First-principles data

* zinc-blende GeSi (#216), Mg atom occupying a Ge lattice site, ordered configuration, charge state 0, spin S = 2/2, n<sub>def</sub> = 1 × 10²⁰ cm⁻³: PBEsol (partly with r2SCAN force constants) + T-matrix and Boltzmann transport (remark: the same calculation in r2SCAN missed its lab check; leaves out scattering by the defect's spin or reorientation; the change in the bonds probably reaches beyond the atoms calculated; rough, as its electronic state depends on the k-points; the real, disordered material conducts heat much less well) lattice thermal conductivity at 200 K 53.1 W/(m K), lattice thermal conductivity at 400 K 31.7 W/(m K), lattice thermal conductivity at 600 K 23.6 W/(m K)
* AlN, Ir atom occupying an Al lattice site, +2 charge state, 1 × 10²⁰ defects per cm³, excluding scattering by free carriers, isotropic average: r2SCAN + T-matrix and Boltzmann transport (remark: this method missed its lab check on dopants that give free carriers; the defect's scattering is probably a little low) lattice thermal conductivity at 200 K 121 W/(m K), lattice thermal conductivity at 400 K 84.4 W/(m K), lattice thermal conductivity at 600 K 64.5 W/(m K)
* diamond cubic Si (Fd-3m), Rh on Si's site, charge +1, no free-carrier scattering, 1e20 defects/cm³: r2SCAN + T-matrix and Boltzmann transport (remark: this method missed its lab check on dopants that give free carriers) lattice thermal conductivity at 200 K 108 W/(m K), lattice thermal conductivity at 400 K 60.5 W/(m K), lattice thermal conductivity at 600 K 43.0 W/(m K)
* 4H-SiC, vanadium atom occupying a Si lattice site, 4H, Si(k) site, q = +1, defect concentration 1×10²⁰ cm⁻³, free-carrier scattering neglected, directionally averaged: HSE06 (partly with r2SCAN force constants) + T-matrix and Boltzmann transport (remark: the same calculation in r2SCAN missed its lab check on dopants that give free carriers; the defect's scattering is probably a little low; from a small supercell, whose images affect the defect strongly) lattice thermal conductivity at 200 K 472 W/(m K), lattice thermal conductivity at 400 K 189 W/(m K), lattice thermal conductivity at 600 K 124 W/(m K)
* m-HfO<sub>2</sub>, Sn atom occupying a Hf lattice site, -2 charge state, 1 × 10²⁰ defects per cm³, excluding scattering by free carriers, isotropic average: r2SCAN + T-matrix and Boltzmann transport (remark: this method missed its lab check on dopants that give free carriers; the defect's scattering is probably a little low; the host's anharmonic force constants fit less well than usual) lattice thermal conductivity at 200 K 16.0 W/(m K), lattice thermal conductivity at 400 K 8.32 W/(m K), lattice thermal conductivity at 600 K 5.81 W/(m K)
* c-BN, C atom occupying a B lattice site, defects of charge +1 at 1 × 10²⁰ cm⁻³, no scattering by free electrons or holes: PBEsol (partly with r2SCAN force constants) + T-matrix and Boltzmann transport (remark: the same calculation in r2SCAN missed its lab check on dopants that give free carriers; the defect's scattering is probably a little low) lattice thermal conductivity at 200 K 1640 W/(m K), lattice thermal conductivity at 400 K 600 W/(m K), lattice thermal conductivity at 600 K 420 W/(m K)
* zinc-blende BAs, Cl atom occupying an As lattice site, neutral charge state, spin moment 2 μ<sub>B</sub>, defect density 1×10²⁰ cm⁻³: r2SCAN + T-matrix and Boltzmann transport (remark: this method missed its lab check; leaves out scattering by the defect's spin or reorientation) lattice thermal conductivity at 200 K 177 W/(m K), lattice thermal conductivity at 400 K 112 W/(m K), lattice thermal conductivity at 600 K 90.2 W/(m K)
* C (Fd-3m), Zn on C's site, charge +1, 3 unpaired electrons, no free-carrier scattering, 1e20 defects/cm³: HSE06 (partly with r2SCAN force constants) + T-matrix and Boltzmann transport (remark: the same calculation in r2SCAN missed its lab check on dopants that give free carriers; leaves out scattering by the defect's spin or reorientation; from a small supercell, whose images affect the defect strongly) lattice thermal conductivity at 200 K 1010 W/(m K), lattice thermal conductivity at 400 K 563 W/(m K), lattice thermal conductivity at 600 K 484 W/(m K)